First-principles data

We ran transition-state theory on optB88-vdW//r2SCAN+rVV10 on the reaction O-H* + Ru(EtCp)2 → O-Ru(EtCp)* + EtCpH (Ru(EtCp)2 = bis(ethylcyclopentadienyl)ruthenium) at a full inhibitor layer of (dimethylamino)trimethylsilane (bound by SiMe3(NMe2) + H* → SiC3H9* + C2H7N; 3.1 per nm²), less one molecule per cell, on OH-terminated monoclinic HfO2(-111) (2.3 terminal and 2.3 bridging OH nm⁻²) (supercell area 1.31 nm², p_gas = 10 Pa) (remark: not checked against measurements; the reference layer relaxed to a lower form; with estimated vibrations) and found that its log10 of the site-normalised net rate (s⁻¹) at 150 °C, parallel reactions not considered is -18.6, its log10 of the site-normalised net rate (s⁻¹) at 250 °C, parallel reactions not considered is -15.3 and its log10 of the site-normalised net rate (s⁻¹) at 350 °C, parallel reactions not considered is -13.1. When the reaction [C4H9S]* + RuCpEt(CO)2 → [C4H9S]Ru(C5H5)Et(CO)* + CO (RuCpEt(CO)2 = dicarbonyl(cyclopentadienyl)(ethyl)ruthenium) at a full inhibitor layer of butanethiol (bound by BuSH → C4H9S* + ½ H2; 5.6 per nm²), less one molecule per cell, on pristine TiN(100) (supercell area 1.78 nm², p_gas = 10 Pa) is calculated with transition-state theory on optB88-vdW//r2SCAN+rVV10 (remark: not checked against measurements; a higher saddle may lie on the way; from a constrained structure, not a true saddle; its electronic state is in doubt; other bonds change too; the reference layer relaxed to a lower form; with estimated vibrations), the log10 of the site-normalised net rate (s⁻¹) at 150 °C, parallel reactions not considered is -33.4, the log10 of the site-normalised net rate (s⁻¹) at 250 °C, parallel reactions not considered is -27.4 and the log10 of the site-normalised net rate (s⁻¹) at 350 °C, parallel reactions not considered is -23.3. When the reaction [C6H5O]* + HfCl4 → Cl* + [C6H5O]HfCl3 at a full inhibitor layer of phenol (bound by phenol + OH* → C6H5O* + H2O; 4.1 per nm²), less one molecule per cell, on a-SiO2 slab with 4.1 surface OH per nm² (supercell area 1.45 nm², p_gas = 10 Pa) is calculated with transition-state theory on HSE06-D3(BJ)//r2SCAN+rVV10 (remark: not checked against measurements; an unconfirmed saddle; one patch of a glass that a learned potential made; the slab has a lower form; with estimated vibrations), the log10 of the site-normalised net rate (s⁻¹) at 150 °C, parallel reactions not considered is -10.0, the log10 of the site-normalised net rate (s⁻¹) at 250 °C, parallel reactions not considered is -8.3 and the log10 of the site-normalised net rate (s⁻¹) at 350 °C, parallel reactions not considered is -7.1.